Computed values

| Compound | Space group | Case | Method | Remark | Result |
|---|---|---|---|---|---|
| PPd₃Pt | C2/m | (001) biaxial strain, ε = +1% | GGA-PBEsol | - | electronic density of states near the Fermi level (within about 0.2 eV) 0.438 states/eV per atom; strain energy per atom 2.976 meV per atom; average of the two in-plane principal stresses (tension taken as positive) 3.360 GPa |
| Al₅W | R32 | +2% equibiaxial strain in (101̄0), other strain components zero | r²SCAN | - | electronic density of states near the Fermi level (within about 0.2 eV) 0.263 states/eV per atom; strain energy per atom 12.72 meV per atom; average of the two in-plane principal stresses (tension taken as positive) 6.472 GPa |
| CoGdPb₅ | P4/mmm | (001) biaxial strain, ε = +2% | r²SCAN | - | electronic density of states near the Fermi level (within about 0.2 eV) 0.522 states/eV per atom; spin polarization around the Fermi energy -26.60 %; largest atomic spin magnetic moment 7.144 Bohr magnetons; strain energy per atom 3.659 meV per atom; average of the two in-plane principal stresses (tension taken as positive) 1.119 GPa |
| AuNiSn | P-62m | +0.8% biaxial strain in the (11-20) plane | r²SCAN | - | electronic density of states near the Fermi level (within about 0.2 eV) 0.559 states/eV per atom; strain energy per atom 0.091 meV per atom; average of the two in-plane principal stresses (tension taken as positive) 0.130 GPa |
| RhB2 | Pmmn | - | GGA-PBEsol | - | electronic density of states near the Fermi level (within about 0.2 eV) 0.472 states/eV per atom |
| Al₄Fe₃Mn₂ | P3̄m1 | external pressure of 12 GPa | HSE06 | doubtful | electronic density of states near the Fermi level (within about 0.2 eV) 0.202 states/eV per atom; spin polarization around the Fermi energy 15.95 %; largest atomic spin magnetic moment 3.358 Bohr magnetons |
| Ir₃Sc₂Sn₂ | R3m | - | optB88-vdW | - | electronic density of states near the Fermi level (within about 0.2 eV) 0.408 states/eV per atom |
| AgCu₃In₅ | I4̄m2 | - | BEEF-vdW | - | electronic density of states near the Fermi level (within about 0.2 eV) 0.323 states/eV per atom |